Calculated properties

PBEsol gives BaSrMgMoO₆ (F-43m) (at 20 GPa) (remark: without LO-TO splitting) a highest Γ-point phonon frequency of 908 cm-1.